Computed values

Q: What does RPBE give for Al at the coincidence interface of Ir(111) with Ti(0001) (one solute atom per 1.02 nm², matched at 16:13 surface cells, rotated by 13.9°, Ti strained by 2.7% and 2.7%) (remark: not checked against measurements; an idealized interface, with no sites tried inside the Ti; the interface's composition is only metastable; a lower structure may exist)?
A: The E$_{seg}$ at the most favorable segregation site, relative to a substitutional site in bulk Ir (negative if bound) is -0.04 eV.

Q: What does r2SCAN+rVV10 give for Cu at the coincidence interface of Ir(111) with two sheets of graphene (substituting on the most compressed Ir site, one solute atom per 0.83 nm², matched at 13:16 surface cells, rotated by 13.9°, graphene strained by -0.5% and -0.5%) (remark: not checked against measurements; an idealized interface, with no sites tried inside the graphene)?
A: The E$_{seg}$ relative to a substitutional site in bulk Ir (negative if bound) is -0.33 eV.

Task: estimate the r²SCAN result for Zn at the Ir Σ3 (111)[1$\bar{1}$0] symmetric tilt GB (fcc) (Ir substitutional site, 2.2 Å off the boundary plane, 1 solute/0.77 nm²) (remark: this method missed its lab check).
Answer: E$_{seg}$ relative to a substitutional site in bulk Ir (negative if bound) -0.13 eV

Q: What does RPBE give for F at the coincidence interface of Ir(111) with N-terminated wurtzite AlN(000-1) (one solute atom per 0.77 nm², matched at 4:3 surface cells, rotated by 30°, AlN strained by 1% and 1%) (remark: not checked against measurements; an idealized interface, with no sites tried inside the AlN)?
A: The E$_{seg}$ at the most favorable segregation site, relative to a substitutional site in bulk Ir (negative if bound) is -3.06 eV.